First-principles data

Crystal & Symmetry & System & lab value & Functional & Remark & Surface energy [J/m2] \\
\hline
CuAl3 & Pm-3m & (111) slab, t_film = 11.2 Å & - & EAM (force field) & - & 1.1 \\
HfZr2N3 & Pmmn & (010) slab, t_film = 6.9 Å & - & MACE-MPA-0 (machine-learned potential) & - & 1.4 \\
Cu2InAl3 & Fmm2 & (110) surface, 8.6 Å film & - & rVV10 & doubtful: it includes the strain energy of another functional's geometry & 0.9 \\
IrCo2Al & Immm & (010) slab, t_film = 4.1 Å & - & DFT-PBEsol & - & 2.2 \\
wurtzite InAs & P63mc & (11-20) slab, t_film = 8.6 Å & InAs (F-43m): surface energy = 0.43 J/m² (single crystal, (110) face, indentation) & DFT (LDA) & - & 0.6 \\
NbVP2 & Imm2 & (010) surface, 4.9 Å film & - & DFT-PBE & - & 2.6 \\
Co2Si & Pnma & (001) slab, t_film = 13.9 Å & - & CHGNet 0.3.0 (machine-learned potential) & - & 1.8 \\
hcp Ag & P63/mmc & (0001) surface, 9.6 Å film & Ag (Fm-3m): mean surface energy = 1.13 J/m² & SevenNet-0 (machine-learned potential) & - & 0.7 \\